Computed values

[r2SCAN-D4//ωB97X-D3(BJ)] CF3CF2CF2CF2CF2⁺ + F + 2e⁻ channel in electron ionization of gaseous C5F12, parent molecule: perfluoropentane: thermochemical threshold Eth(0 K) = 13.99 eV
[r2SCAN meta-GGA] titanium disilicide (TiSi2) [Cmcm], P at the Si position, the 4c Si site whose nearest neighbor is Si at 2.38 Å (remark: not checked against measurements): E_f − E_f,min for P sites, Ti-rich limit bounded by zero native defect formation energy = 0.00 eV, E_f − E_f,min for P sites, Si-rich limit bounded by zero native defect formation energy = 0.00 eV, relative formation energy of P (most stable site = 0) at chemical potentials midway between the two limits = 0.00 eV
[ωB97M-V//ωB97X-D3(BJ)] gas-phase dissociation HfF4(OMe2) → HfF4 + Me2O (remark: not checked against measurements): bond dissociation energy at 0 K = 0.93 eV
[ωB97M-V//ωB97X-D3(BJ)] gaseous CH3C(O)CHC(CH3)NH (remark: not checked against measurements): EA_adiab = 2.34 eV
[r2SCAN meta-GGA] diamond cubic silicon, defect pair of N at an interstitial site and a substitutional N dopant, charge 0, C2 symmetry, local vibrational mode: the 3rd highest of 4, shared by the defect's N and N: harmonic wavenumber shift Δν for double ¹⁵N-for-¹⁴N substitution of the defect's two nitrogen atoms = -18.3 1/cm, Δω_harm (²⁸Si→³⁰Si, one Si at 1.77 Å from defect N) = -2.5 1/cm
[rev-vdW-DF2//r2SCAN+rVV10] CoCp2 adsorbed on fluorinated monoclinic HfO2(-111), with 18.3 F per nm², coverage 0.76 per nm², intact (remark: not checked against measurements; the surface is metastable, as it has a lower form; a bond of the surface opens): adsorption energy, negative when adsorption is favourable = -1.01 eV
[harmonic transition-state theory on rev-vdW-DF2] the reaction Ti(CH3)* → Ti(CH2)* + H* on Al-terminated γ-TiAl(110) (remark: this method missed its lab check on barriers; the barrier may be too low, as DFT didn't follow the whole path): decadic logarithm of the forward rate coefficient in s⁻¹ at 200 °C = 5.6, decadic logarithm of the forward rate coefficient in s⁻¹ at 300 °C = 6.8, decadic logarithm of the forward rate coefficient in s⁻¹ at 400 °C = 7.7, log10(k_rev/s⁻¹) at 300 °C, per site at unit coverages = 4.1
[harmonic transition-state theory on RPBE//rev-vdW-DF2] formation of SiH3SiH2* and H* from adsorbed Si2H6 on (010)-oriented ScSi with Sc/Si surface termination (Miller indices for c < a < b): decadic logarithm of the forward rate coefficient in s⁻¹ at 200 °C = 10.7, decadic logarithm of the forward rate coefficient in s⁻¹ at 300 °C = 11.1, decadic logarithm of the forward rate coefficient in s⁻¹ at 400 °C = 11.4, log10(k_rev/s⁻¹) at 300 °C, per site at unit coverages = 7.5, log10 of the reactive sticking probability at 300 °C = 0.0
[HSE06 hybrid DFT] AlN (wurtzite), Zn content 12.5% and W content 4.17% of cation sites, stress-free, one quasi-random Al40Zn6W2N48 cell (remark: the same calculation in r2SCAN+rVV10 missed its lab check): kt2 (electromechanical coupling) = 7.1 %
[r2SCAN meta-GGA] non-crystalline In-Ga oxide of metal composition In:Ga = 1:1, O atom (bonded to 2 In and 1 Ga; 3.55 Å from the defect) at an O vacancy (charge +2; the missing O was bonded to 1 In and 2 Ga; nearest metals Ga at 1.9 Å, In at 2.5 Å, Ga at 2.7 Å, In at 3.4 Å and Ga at 3.5 Å) (remark: not checked against measurements; a learned potential made the glass; includes a lasting rearrangement of the glass; without the cell's charged background, about 0.2 eV higher per unit of positive charge; with the core hole its sign may differ): ΔEB(O 1s, initial state) with respect to the pristine-film O average = -0.02 eV, change in the atom's initial-state O 1s binding energy on introducing the defect = -0.06 eV
[rev-vdW-DF2 on r2SCAN+rVV10 geometries] single Sn adatom on suspended graphene with a six-atom vacancy formed by removing one hexagonal ring (remark: the same calculation in r2SCAN+rVV10 missed its lab check): E_bind at the most favourable binding site, free-atom reference, positive when bound = 6.38 eV, most favourable site energy, adatom on the perfect sheet taken as zero = -5.91 eV
[r2SCAN meta-GGA] fcc Cu(111) / Pnma Rh2Si(010) junction, listed from the bottom up, matched at 14:2 surface cells, strained by up to 2.7%, close-packed rows parallel (remark: an idealized interface): net Bader charge per unit area of the lower Cu = 0.7 e/nm², net areal Bader charge of the upper Rh2Si layer = -0.7 e/nm²
[LAK + Landauer transport] RuAl (CsCl structure) Σ3 (112)[1-10] STGB containing Si substituted for Ru, 4.59 solute atoms per nm² (remark: the same calculation in r2SCAN missed its lab check on pure metals' clean boundaries; the solute changed the boundary's structure; may not be converged): solute-induced increase in specific grain boundary resistance = 1.27 fΩ m², ASR (area-specific resistance) = 1.97 fΩ m², average reflection probability R = 72.9 %, ballistic Landauer conductance per unit area = 0.3698 ×10¹⁵ S/m²
[PBEsol on HSE06 geometries] wurtzite aluminum nitride [P63mc], interstitial N, charge +2, spin 1/2, about C1 symmetry, nucleus: N with 1 N at 1.19 Å and 2 Al at 1.95 to 1.99 Å, part of the defect, 1.19 Å from the atom with the most spin: ¹⁴N isotropic hyperfine coupling constant = -0.95 MHz, axial part b of the ¹⁴N hyperfine interaction (A∥ = a_iso + 2b) = 16.0 MHz, ¹⁴N NQCC = 4.26 MHz, N↑ − N↓ in the atom's Voronoi cell = 0.273 electrons
[r2SCAN meta-GGA] α-quartz silica [P3221], Ir at the Si position, net spin 2 μB at charge -1 and 1 μB at charge -2 (remark: such energies were too low in their lab check): Franck-Condon photoionization energy for electron release from charge -2 = 2.03 eV, classical (Franck-Condon) emission energy for radiative hole capture at charge -2 = 4.58 eV
[r2SCAN-D4//ωB97X-D3(BJ)] dissociation of gaseous MoF5(SH) into MoF5 and SH (remark: not checked against measurements): bond dissociation energy at 0 K = 1.67 eV
[PBEsol + Boltzmann transport with a constant mean free path] LiSr2Ge3 [Fmmm], r2SCAN structure, axes a < b < c (remark: the same calculation in r2SCAN missed its lab check; the mean Hall coefficient's sign depends on the scattering that is assumed; so anisotropic that a polycrystal's value can lie far from the mean): ordinary RH (B ∥ a, B → 0, 295 K) = -17.6 ×10⁻¹⁰ m³/C, ordinary RH at 295 K (H ∥ b, low-field limit, negative if electron-like) = -39.7 ×10⁻¹⁰ m³/C, normal Hall coefficient at 295 K in a weak magnetic field parallel to c (negative for n-type conduction) = 4.71 ×10⁻¹⁰ m³/C, orientationally averaged weak-field ordinary Hall coefficient at 295 K = -17.5 ×10⁻¹⁰ m³/C
[DD-r2SCAN] sapphire (aluminum oxide), P at the Al position, net spin 0 μB at charge +2 and 1 μB at charge +1 (remark: one charge is never the lowest (negative U); such values missed their lab check): Franck–Condon shift dFC in charge state +2, from the geometry of charge state +1 = 3.05 eV, Huang–Rhys factor for lattice relaxation after the charge-state change +1 → +2, evaluated in charge state +2 = 48, 1D effective phonon energy ħΩ, charge +2, +2/+1 CCD = 60 meV, Franck–Condon shift dFC in charge state +1, from the geometry of charge state +2 = 3.26 eV, Huang–Rhys factor for lattice relaxation after the charge-state change +2 → +1, evaluated in charge state +1 = 70, 1D effective phonon energy ħΩ, charge +1, +2/+1 CCD = 43 meV
[r2SCAN + Boltzmann transport with a constant mean free path] Y3Cu4Sn4 [Immm], r2SCAN structure, axes a < b < c (remark: this method missed its lab check; so anisotropic that a polycrystal's value can lie far from the mean): ordinary RH (B ∥ a, B → 0, 295 K) = 6.66 ×10⁻¹⁰ m³/C, ordinary RH at 295 K (H ∥ b, low-field limit, negative if electron-like) = 10.6 ×10⁻¹⁰ m³/C, normal Hall coefficient at 295 K in a weak magnetic field parallel to c (negative for n-type conduction) = 15.3 ×10⁻¹⁰ m³/C, orientationally averaged weak-field ordinary Hall coefficient at 295 K = 10.9 ×10⁻¹⁰ m³/C
[r2SCAN meta-GGA] ZnO (P63mc) with Ti on 2.08% of the Zn sites (8.8×10²⁰ cm⁻³), periodic array of neutral dopants, at the undoped r2SCAN lattice, no spin-orbit coupling (remark: the same calculation in HSE06 missed its lab check): conductivity effective mass along c (pristine host, rigid-band model, same electron density) = 0.509 m₀, optical effective mass normal to c of the undoped host at the same electron density in the rigid-band approximation = 0.530 m₀
[r2SCAN+rVV10//rev-vdW-DF2] reaction H2* + F* → HF* + H* on Mo(110) precovered with 8.0 O per nm², 1.12 nm² cell (remark: the same calculation in rev-vdW-DF2 missed its lab check on clean surfaces' barriers): ETS − EIS, with the reactants adsorbed separately as the initial state = 0.91 eV, reverse reaction barrier with respect to separately adsorbed products = 0.55 eV
[r2SCAN meta-GGA] amorphous InGaZnO4 (a-InGaZnO4), Zn atom (bonded to 5 O; 2.80 Å from the defect) at interstitial H (charge -1; as a hydroxyl; nearest metals Ga at 2.6 Å, Zn at 2.6 Å, Zn at 2.8 Å, In at 2.9 Å and In at 3.1 Å) (remark: not checked against measurements; a learned potential made the glass; metals trap two of the electrons, and in HSE06 such forms are almost never as stable as charge +1; without the cell's charged background, about 0.2 eV higher per unit of positive charge; with the core hole its sign may differ): ΔEB(Zn 1s, initial state) with respect to the pristine-film Zn average = -0.19 eV, change in the atom's initial-state Zn 1s binding energy on introducing the defect = 0.01 eV
[CCSD(T)//ωB97X-D3(BJ)] gaseous SiMeCl, name: chloro(methyl)silicon (remark: not checked against measurements): first vertical ionization energy = 9.05 eV, IE_ad = 8.63 eV, E(neutral) − E(anion) with both at the neutral equilibrium geometry = 0.64 eV, vertical detachment energy of the anion = 1.00 eV
[HSE06 on r2SCAN geometries] amorphous mixed oxide of indium, gallium and zinc in the atomic proportions 2:1:1, Ga atom (bonded to 4 O; 2.81 Å from the defect) at interstitial H (charge +1; as a hydroxyl; nearest metals Ga at 2.3 Å, In at 2.4 Å, Ga at 2.5 Å, Ga at 2.8 Å and In at 3.0 Å) (remark: such values missed their lab check; a learned potential made the glass): nuclear quadrupole coupling constant C_Q of ⁷¹Ga = 20.4 MHz